DFT results

hydroxylated m-HfO$_{2}$($\bar{1}$11) slab with 2.3 singly coordinated and 2.3 bridge-bonded OH groups per nm² of surface, surface Hf atom (bonded to 6 O, and to N of the adsorbate; 1.8 Å below the adsorbate-free surface's top heavy atom) beside intact adsorbed MeNH2, adsorbate coverage of 0.76 per nm² / r2SCAN ΔSCF on r2SCAN+rVV10 geometries (remark: its lab check passed, but had no case like this; less sure for a transition metal in a compound) / Hf 4f7/2 binding energy shift relative to the substrate peak 0.08 eV / Hf 4f7/2 CLS in the initial-state approximation, relative to the substrate peak 0.02 eV / final-state term of ΔE$_{B}$(Hf 4f7/2) relative to the substrate peak 0.06 eV
bare β-Ga$_{2}$O$_{3}$ (010) surface, Hf atom (bonded to 3 N and C, and to 2 O of the surface) of intact adsorbed HfCp(NMe2)3, adsorbate coverage of 0.73 per nm² / HSE06 ΔSCF on r2SCAN+rVV10 geometries (remark: not checked against measurements; the surface is metastable, as it has a lower form; partly dissociated, with a bond stretched by over 18%; a bond of the surface opens; less sure for a transition metal in a compound) / core-level shift (CLS) of Hf 4f7/2 referenced to Hf with 3 N and 5 C bonded neighbors in the isolated HfCp(NMe2)3 molecule 2.14 eV
pristine ruthenium (0001) substrate, Hf atom (bonded to O and 7 C, and to 3 Ru of the surface) of intact adsorbed Hf(MeCp)2Me(OMe), adsorbate coverage of 0.63 per nm² / PBEsol ΔSCF on r2SCAN+rVV10 geometries (remark: not checked against measurements; partly dissociated, with a bond stretched by over 18%; at best metastable, as a reacted form is lower; less sure for a transition metal in a compound) / core-level Hf 4f7/2 binding-energy shift (relative to Hf bonded to O and 11 C in gaseous Hf(MeCp)2Me(OMe), after adding the adsorbate-free surface's work function) -0.14 eV
fluorinated wurtzite ZnO(10-10), with 11.9 F per nm², Hf atom (bonded to 4 Cl, and to O and F of the surface) of intact adsorbed HfCl4, coverage 0.75 per nm² / HSE06 ΔSCF on r2SCAN+rVV10 geometries (remark: not checked against measurements; the surface is metastable, as it has a lower form; at best metastable, as a reacted form is lower; a bond of the surface opens; less sure for a transition metal in a compound) / Hf 4f7/2 binding energy shift relative to Hf bonded to 4 Cl in gas-phase HfCl$_{4}$ -0.05 eV